Calculated properties

We ran binary-encounter-Bethe (BEB) theory on G0W0 levels//ωB97X-D3(BJ) on gaseous ZrF4(NH3) (name: amminetetrafluorozirconium) (remark: not checked against measurements) and found that its total electron-impact ionization cross section at 200 eV is 10.4 Å², its total electron-impact ionization cross section at 500 eV is 6.75 Å² and its total electron-impact ionization cross section at 1000 eV is 4.26 Å².
When an ordered monolayer of the alcohol C18H38O (R-OH → RO* + ½ H2, R = octadecyl) on pristine (111) facet of Rh is calculated with BEEF-vdW on rev-vdW-DF2 geometries (remark: this kind of calculation missed its lab check), the molecular areal density of lowest energy per molecule (candidates 4.02, 4.6 and 5.36) is 4.02 molecules/nm².
We ran RPBE on a single Cu adatom on Ag(111) under 3% of biaxial compression (remark: the same calculation in r2SCAN+rVV10 missed its lab check on metal adatoms) and found that its adatom adsorption energy, E_ads = E(slab+atom) − E(slab) − E(atom) is -1.831 eV.
When the band of the N-H stretch of weakly hydrogen-bonded NH2 bonded to Hf and Si (mixed with the antisymmetric N-H stretch of hydrogen-bonded NH2 bonded to Hf and Si; the higher in wavenumber of 2 such; one mode per cell) at the reacting site after the step N-H* + HfI4 → N-HfI3* + HI on β-Si3N4(0001) with 6.0 NH2 and 6.0 NH per nm² (1.5 nm² cell) is calculated with r2SCAN+rVV10 (remark: the product may have lower forms), the average interatomic distance in the bonds that stretch is 1.016 Å, the Cartesian IFC between the bonded atoms in the bond direction is 39.7 eV/Å², the share of the assigned vibration in the band is 54 % and the hydrogen-bonded H···N separation is 2.23 Å.
When an O atom (bonded to 1 Ga and 3 Zn; 2.36 Å from the defect) at an O vacancy holding one H (charge -1; as H on metal; the missing O was bonded to 1 Ga and 2 Zn; nearest metals Zn at 1.5 Å, Ga at 1.6 Å, Zn at 1.9 Å, Ga at 3.2 Å and Zn at 3.2 Å) in amorphous Ga-Zn oxide (Ga:Zn = 1:2) is calculated with LAK on r2SCAN geometries (remark: such values missed their lab check; a learned potential made the glass; metals trap two of the electrons, and in HSE06 such forms are almost never as stable as charge +1), the electric quadrupole coupling constant C_Q of the O-17 nucleus is -3.30 MHz.
When a C atom (in a molecule with no bond to the surface; bonded to 2 H, C and P; one of 3 alike) of intact adsorbed PEt3 on α-cristobalite SiO₂(101) with 4.9 Q³ silanols/nm² (coverage 0.61 per nm²) is calculated with r2SCAN on r2SCAN+rVV10 geometries, the net Bader charge of the carbon atom in the ground state is -0.54 e, the final-state Bader charge of C, including the core-hole charge is -1.32 e, the change in adsorbate Bader electron population from the ground state to the core-hole state (overestimates electron transfer) is 0.07 and the spread of the C 1s initial-state shifts across like atoms (highest minus lowest) is 0.20 eV.
When the reaction Si2H6* → 2 SiH3* on Ru/Si-terminated CsCl-type RuSi(110) precovered with 14.4 Si per nm² (0.97 nm² cell) is calculated with optB88-vdW//rev-vdW-DF2 (remark: the same calculation in rev-vdW-DF2 missed its lab check on clean surfaces' barriers; the surface itself rearranges; it binds differently on the clean surface), the transition-state energy relative to that on the clean surface, both referenced to the gas phase is 2.49 eV.
When the vapor-phase exchange reaction of RhCl₃ with SiH₃N(CH₃)₂ yielding Rh(N(CH₃)₂)Cl₂ and SiH₃Cl is calculated with ωB97X-D3(BJ) (remark: a ground state's spin is unsure), the reacting Rh-Cl bond length in reactant 1 is 2.16 Å, the Rh–Cl Mayer bond order in the first reactant (reacting bond) is 1.09 and the atomic charge of Rh in the first reactant from Hirshfeld population analysis is 0.47 e.